WMoO6 [P4/nmm], +1% biaxial strain in the (110) plane; DFT-PBEsol; energy difference ΔE with respect to the unstrained lattice: 2.813 meV per atom; average in-plane normal stress (+ tensile, − compressive): 3.485 GPa
Ga1 In1 Se1 Te1 [Cm, No. 8], -0.75% (100) biaxial strain; PBE+D3(BJ); energy difference ΔE with respect to the unstrained lattice: 0.939 meV per atom; average in-plane normal stress (+ tensile, − compressive): -0.599 GPa
3R-gallium selenide, (0001) biaxial strain, ε_∥ = +2%, ε_⊥ = 0; optB88-vdW; energy difference ΔE with respect to the unstrained lattice: 6.921 meV per atom; average in-plane normal stress (+ tensile, − compressive): 2.001 GPa
w-indium nitride, (0001) biaxial strain, ε_∥ = +1.5%, ε_⊥ = 0; SevenNet-l3i5 (machine-learned potential); energy difference ΔE with respect to the unstrained lattice: 6.500 meV per atom; average in-plane normal stress (+ tensile, − compressive): 4.179 GPa
Fe3 La2 Ru3 Si4 [P2/m, No. 10], -1.5% uniaxial deformation along [010]; DFT-PBEsol (remark: doubtful); energy difference ΔE with respect to the unstrained lattice: 1.907 meV per atom
Nb1 O6 Ru1 Sr2 [C2/m, No. 12], -1.6% (001) biaxial strain; MACE-MPA-0 (machine-learned potential); energy difference ΔE with respect to the unstrained lattice: 4.310 meV per atom; average in-plane normal stress (+ tensile, − compressive): -3.307 GPa
Al1 In1 N2 [P3m1, No. 156], (0001) biaxial strain, ε_∥ = +1.6%, ε_⊥ = 0; CHGNet 0.3.0+D3(BJ) (machine-learned potential); energy difference ΔE with respect to the unstrained lattice: 7.169 meV per atom; average in-plane normal stress (+ tensile, − compressive): 5.487 GPa
Cd7 Sn1 [P4/mmm, No. 123], shear strain of +4.5% between the [001] and [100] directions; DFT (r2SCAN) (remark: doubtful); energy difference ΔE with respect to the unstrained lattice: -1.927 meV per atom